Calculated properties

| Formula | Space group | System | Method | Remark | Result |
|---|---|---|---|---|---|
| rhombohedral barium tin telluride Ba3SnTe4 | R3m, #160 | H interstitial defect (H_i) | the study of a defect (r2SCAN, against HSE06's band edges) | - | defect's formation energy in mid-gap, under the growth that favours it 1.52 eV |
| YScN2 | R-3m | interstitial H | r2SCAN, against HSE06's band edges | - | formation energy of interstitial H⁺ at the valence-band top 0.06 eV |
| trigonal zirconium cadmium nitride Zr36Cd18N19 | P3m1, #156 | - | PBEsol | - | net moment 0.0 μB per atom |
| orthorhombic NaCdZn2GaSe4S | P2_12_12_1, #19 | - | r2SCAN | - | volume 24 Å³ per atom |
| cubic Os2TaAl intermetallic | Fm-3m, #225 | (2 2 1) surface plane | r2SCAN+rVV10 | - | surface energy 3.9 J/m² |
| cubic PtHgCd2 intermetallic | Fm-3m, #225 | (2 1 0) surface plane | r2SCAN+rVV10 | - | surface energy 0.8 J/m² |
| triclinic Ca10(O2)(PO4)6 | P1, #1 | - | r2SCAN | - | electronic permittivity by r2SCAN 2.80 |
| orthorhombic magnesium cadmium arsenide MgCdAs4 | F222, #22 | (0 1 0) surface plane | r2SCAN | may be polar | surface energy 0.9 J/m² |